When gaseous IrCp2⁺ (singlet, cation of: bis(cyclopentadienyl)iridium) is calculated with ωB97X-D3(BJ), the Hirshfeld charge on the Ir atom is 0.27 e and the Hirshfeld charge on each cyclopentadienyl ligand is 0.37 e.